Computed values

dangling bond of O3≡Ge• type near the Ge(001)/GeO2 interface, 3.7 Å into the amorphous GeO2 from interface 2, total charge 0, reaction: Ge• + HF → Ge-F + H by HISS (remark: one path at one site in one model; not checked against measurements) -> initial-state energy relative to the isolated neutral dangling bond and gas-phase HF -0.41 eV, energy change from the isolated neutral dangling bond and gaseous HF to the final state 0.67 eV, asymptotic reaction energy (separated reactants to separated products) 0.60 eV
Ga dangling bond with two As and one O back-bond near the Al2O3/Ga-terminated GaAs(001) interface, 0.8 Å into the GaAs from interface 1, the upper cation-terminated (001) face of GaAs against Al2O3, total charge 0, reaction: among the atoms of Ga• + HF, a step that breaks As-Ga, Al-O and F-H and forms Al-F by HSE (remark: one path at one site in one model; an end point may not be fully relaxed; not checked against measurements) -> initial-state energy relative to the isolated neutral dangling bond and gas-phase HF 0.15 eV, energy change from the isolated neutral dangling bond and gaseous HF to the final state -0.80 eV
a Ga dangling bond (backed by three N) near the interface of HfO2 on GaN(0001), 0.7 Å into the GaN from interface 1, the Ga face, (0001), of GaN against HfO2, total charge 0, reaction: Ga• + HF → Ga-F + H by RPBE (remark: one path at one site in one model; the released atom ends up bonded, not free; not checked against measurements) -> initial-state energy relative to the isolated neutral dangling bond and gas-phase HF 0.46 eV, TS energy referenced to the separated reactants, neutral dangling bond and gas-phase HF 1.24 eV